DFT results

NaLiNH (Pnma) by r2SCAN → ⟨V_Bader⟩(Na) 10.1 Å³, ⟨V_Bader⟩(Li) 3.5 Å³, ⟨V_Bader⟩(N) 26.9 Å³, ⟨V_Bader⟩(H) 4.9 Å³